Computed values

crystal; symmetry; case; functional; remark; result
Sr2IrPt3In4; P-4m2; on the lattice of Sr2IrPt3Al4; PET-OMAD-S (machine-learned potential); -; "elastic constant C44 17.43 GPa; Poisson's ratio (Hill average) 0.455; longitudinal speed of sound in a polycrystal 4.077 km/s; transverse speed of sound in a polycrystal 1.166 km/s; elastic Debye temperature 148.3 K"
InGa3B3As7; R3m; -; PET-MAD-S 1.6 (machine-learned potential); -; "elastic constant C44 46.70 GPa; Poisson's ratio (Hill average) 0.236; Vickers hardness (empirical estimate) 7.887 GPa; longitudinal speed of sound in a polycrystal 5.295 km/s; transverse speed of sound in a polycrystal 3.113 km/s; elastic Debye temperature 382.4 K"
Ir3Ge; Pm-3m; -; DFT-PBEsol; -; "elastic constant C44 162.4 GPa; Poisson's ratio (Hill average) 0.318; longitudinal speed of sound in a polycrystal 5.021 km/s; transverse speed of sound in a polycrystal 2.594 km/s; elastic Debye temperature 357.1 K"
IrRh6Cd; P4/mmm; on the lattice of IrRh6Zn; DFT-r2SCAN; -; "elastic constant C44 177.3 GPa; Poisson's ratio (Hill average) 0.292; longitudinal speed of sound in a polycrystal 6.071 km/s; transverse speed of sound in a polycrystal 3.291 km/s; elastic Debye temperature 456.4 K"
CrCo2PdN; P4/mmm; -; PET-OMat-S (machine-learned potential); -; "elastic constant C44 80.98 GPa; Poisson's ratio (Hill average) 0.272; longitudinal speed of sound in a polycrystal 5.788 km/s; transverse speed of sound in a polycrystal 3.237 km/s; elastic Debye temperature 481.5 K"
YbFeIn5; P4/mmm; -; MACE-MPA-0 (machine-learned potential); not the ground state; "elastic constant C44 29.81 GPa; Poisson's ratio (Hill average) 0.284; longitudinal speed of sound in a polycrystal 3.314 km/s; transverse speed of sound in a polycrystal 1.821 km/s; elastic Debye temperature 211.7 K"
In3Ga5P6As2; R3m; -; PET-OMAD-S (machine-learned potential); -; "elastic constant C44 30.53 GPa; Poisson's ratio (Hill average) 0.283; Vickers hardness (empirical estimate) 5.224 GPa; longitudinal speed of sound in a polycrystal 4.928 km/s; transverse speed of sound in a polycrystal 2.713 km/s; elastic Debye temperature 317.9 K"
MgTi3Ru4; R-3m; -; SevenNet-0 (machine-learned potential); -; "elastic constant C44 49.64 GPa; Poisson's ratio (Hill average) 0.378; longitudinal speed of sound in a polycrystal 5.401 km/s; transverse speed of sound in a polycrystal 2.393 km/s; elastic Debye temperature 326.8 K"
Cr5Ir; P4/mmm; -; MACE-MPA-0 (machine-learned potential); -; "elastic constant C44 113.9 GPa; Poisson's ratio (Hill average) 0.281; longitudinal speed of sound in a polycrystal 5.813 km/s; transverse speed of sound in a polycrystal 3.209 km/s; elastic Debye temperature 459.5 K"
Ru4Co5Ni; P-6m2; -; MACE-MPA-0 (machine-learned potential); -; "elastic constant C44 95.80 GPa; Poisson's ratio (Hill average) 0.271; longitudinal speed of sound in a polycrystal 6.053 km/s; transverse speed of sound in a polycrystal 3.391 km/s; elastic Debye temperature 486.6 K"
VMn3Se6; R-3; -; SevenNet-0 (machine-learned potential); -; "elastic constant C44 27.43 GPa; Poisson's ratio (Hill average) 0.253; longitudinal speed of sound in a polycrystal 3.835 km/s; transverse speed of sound in a polycrystal 2.205 km/s; elastic Debye temperature 265.0 K"
Hf2Pd3Ag; P4mm; -; SevenNet-0 (machine-learned potential); -; "elastic constant C44 39.98 GPa; Poisson's ratio (Hill average) 0.414; longitudinal speed of sound in a polycrystal 3.904 km/s; transverse speed of sound in a polycrystal 1.495 km/s; elastic Debye temperature 194.1 K"
ordered Ba0.5Sr0.5RhO3; P3m1; -; SevenNet-l3i5 (machine-learned potential); -; "elastic constant C44 2.34 GPa; Poisson's ratio (Hill average) 0.397"
ordered Ge0.9Si0.1; I-4; -; PET-OMAD-S (machine-learned potential); -; "elastic constant C44 50.79 GPa; Poisson's ratio (Hill average) 0.246; Vickers hardness (empirical estimate) 6.159 GPa; longitudinal speed of sound in a polycrystal 4.900 km/s; transverse speed of sound in a polycrystal 2.844 km/s; elastic Debye temperature 333.1 K"
Zn2InPN4; I-4; -; MACE-MPA-0 (machine-learned potential); -; "elastic constant C44 101.9 GPa; Poisson's ratio (Hill average) 0.280; longitudinal speed of sound in a polycrystal 6.476 km/s; transverse speed of sound in a polycrystal 3.579 km/s; elastic Debye temperature 519.4 K"
cubic perovskite AgTaO3; -; -; DFT-PBEsol; -; "elastic constant C44 57.87 GPa; Poisson's ratio (Hill average) 0.318; longitudinal speed of sound in a polycrystal 6.159 km/s; transverse speed of sound in a polycrystal 3.179 km/s; elastic Debye temperature 458.6 K"